Simulation summary

Within evGW0 from r²SCAN, LaYScAlO6 (space group P21) is found to have a minimum direct band gap (evGW0) of 7.99 eV.
Within evGW0 from r²SCAN, AlScLa₂O₆ (space group I4/m) is found to have a minimum direct band gap (evGW0) of 5.69 eV.